A C atom (bonded to 3 H and C; one of 2 alike) of intact adsorbed AlMe2(OiPr) on hydroxylated α-cristobalite SiO₂(101) (single silanols, 4.9 OH/nm²) (adsorbed at an areal density of 0.61/nm²) was studied in PBEsol ΔSCF on r²SCAN+rVV10 geometries (remark: not checked against measurements), where its core-level C 1s binding-energy shift (relative to C bonded to 3 H and C in gaseous AlMe2(OiPr)) equals -0.28 eV. Within PBEsol ΔSCF on r²SCAN+rVV10 geometries, a C atom (in C9H17HfN2O3; bonded to H, 2 C and Hf; C-C 1.42 to 1.52 Å, C-Hf 2.43 Å; one of 2 alike) of the adsorbed product of the step O-Hf(C5H5)(NMe2)2* + O3 → O-Hf(NMe2)2(C5H5O3)* (earlier: HfCp(NMe2)3 binds at O-H and loses NMe2 as HNMe2) on hydroxylated monoclinic HfO2(-111), with 2.3 terminal OH and 2.3 bridging OH per nm² (coverage 0.76 per nm²) (remark: not checked against measurements; the product may have lower forms) is found to have a core-level C 1s binding-energy shift (relative to C bonded to H, 2 C and Hf in gaseous HfCp(NMe2)3) of -1.09 eV. Within r²SCAN ΔSCF on r²SCAN+rVV10 geometries, a C atom (bonded to 2 F, and to 2 Ru of the surface) of intact adsorbed CF2 on adsorbate-free Ru(0001) (adsorbed at an areal density of 0.99/nm²) (remark: not checked against measurements) is found to have a core-level C 1s binding-energy shift (relative to C bonded to 2 F in gaseous CF2, after adding the adsorbate-free surface's work function) of -6.64 eV, an initial-state part of the C 1s shift (relative to C bonded to 2 F in gaseous CF2, after adding the adsorbate-free surface's work function) of -0.75 eV and a final-state (screening) part of the C 1s shift (relative to C bonded to 2 F in gaseous CF2, after adding the adsorbate-free surface's work function) of -5.89 eV. Within PBEsol ΔSCF on r²SCAN+rVV10 geometries, a C atom (in C5H13AlO; bonded to H, O and 2 C) of reacted AlMe2(OiPr) (inserted into a surface Si-Si bond) on H-terminated Si(100)-(2×1) (one H per dimer atom) (adsorbed at an areal density of 0.85/nm²) (remark: not checked against measurements; other products may be lower; less sure, as electrons probably drifted into a level that the hole pulls down) is found to have a core-level C 1s binding-energy shift (relative to C bonded to H, O and 2 C in gaseous AlMe2(OiPr)) of -0.20 eV. A C atom (bonded to H and 2 C; one of 3 alike) of intact adsorbed pyridine on clean (1̄11)-oriented monoclinic ZrO₂ surface (adsorbed at an areal density of 0.75/nm²) was studied in PBEsol ΔSCF on r²SCAN+rVV10 geometries (remark: not checked against measurements), where its core-level C 1s binding-energy shift (relative to C bonded to H and 2 C in gaseous pyridine, 1.39 and 1.39 Å from its heavy neighbours) equals 0.04 eV. Within r²SCAN ΔSCF on r²SCAN+rVV10 geometries, a C atom (in CH3S; bonded to 3 H and S) of reacted MeSH (split into CH3S (on Mo) and H (on Mo)) on half-monolayer (2×1) phase of O in triply coordinated sites on Mo(110) (adsorbed at an areal density of 0.89/nm²) (remark: not checked against measurements; other products may be lower) is found to have a core-level C 1s binding-energy shift (relative to C bonded to 3 H and S in gaseous MeSH, after adding the adsorbate-free surface's work function) of -1.96 eV, an initial-state part of the C 1s shift (relative to C bonded to 3 H and S in gaseous MeSH, after adding the adsorbate-free surface's work function) of 1.06 eV and a final-state (screening) part of the C 1s shift (relative to C bonded to 3 H and S in gaseous MeSH, after adding the adsorbate-free surface's work function) of -3.02 eV. Within HSE06 ΔSCF on r²SCAN+rVV10 geometries, a C atom (bonded to H, 2 C and Hf; one of 5 alike) of intact adsorbed HfCp(NMe2)3 on a-InGaZnO₄ with OH coverage of 6.9 nm⁻² (adsorbed at an areal density of 0.86/nm²) (remark: not checked against measurements; one small patch, and a learned potential made the glass; the surface is metastable, as it has a lower form) is found to have a core-level C 1s binding-energy shift (relative to C bonded to H, 2 C and Hf in gaseous HfCp(NMe2)3) of -0.37 eV. A C atom (in C2H6Si; bonded to 3 H and Si; one of 2 alike) of the adsorbed product of the step O-H* + O-SiMe2(NMe2)* → (O)2SiMe2* + HNMe2 (earlier: SiMe2(NMe2)2 binds at O-H and loses NMe2 as HNMe2) on hydroxylated (0001) surface of α-Al₂O₃ with a bridging OH density of 15.3 nm⁻² (adsorbed at an areal density of 0.73/nm²) was studied in HSE06 ΔSCF on r²SCAN+rVV10 geometries (remark: not checked against measurements; the product may have lower forms), where its core-level C 1s binding-energy shift (relative to C bonded to 3 H and Si in gaseous SiMe2(NMe2)2) equals -1.45 eV. A C atom (in C8H11O2Si; bonded to 3 H and O; one of 2 alike) of the adsorbed product of the step N-H* + SiPh(OMe)3 → N-SiPh(OMe)2* + MeOH on β-Si₃N₄(0001) surface with 6.0 NH₂ and 6.0 NH groups per nm² (adsorbed at an areal density of 0.67/nm²) was studied in HSE06 ΔSCF on r²SCAN+rVV10 geometries (remark: not checked against measurements; the product may have lower forms), where its core-level C 1s binding-energy shift (relative to C bonded to 3 H and O in gaseous SiPh(OMe)3) equals -1.49 eV. Within PBEsol ΔSCF on HSE06 geometries, a C atom (bonded to 4 Si at 1.78 to 1.88 Å; 3.5 Å from the defect's centre; 1.6 Å into the 4H-SiC from the interface at the Si face (0001) of 4H-SiC) at interstitial H (charge +1; 1.6 Å into the amorphous SiO2 from the interface at the Si face (0001) of 4H-SiC) in a stack of 4H-SiC substrate with its polar faces covered by nitrided SiO₂ (remark: atoms' shifts narrowly missed their lab check; one small model of the interface) is found to have a core-level C 1s binding-energy shift (relative to the same atom without the defect) of 1.39 eV, an initial-state part of the C 1s shift (relative to the same atom without the defect) of 1.50 eV and a final-state (screening) part of the C 1s shift (relative to the same atom without the defect) of -0.11 eV. Within PBEsol ΔSCF on r²SCAN+rVV10 geometries, a C atom (in CH3; bonded to 3 H, and to 3 Cu of the surface) of reacted ZnMe2 (split into CH3Zn (on Cu) and CH3 (on Cu)) on bare Cu(111) (coverage 1.14 per nm²) (remark: not checked against measurements; other products may be lower) is found to have a core-level C 1s binding-energy shift (relative to C bonded to 3 H and Zn in gaseous ZnMe2, after adding the adsorbate-free surface's work function) of -1.02 eV.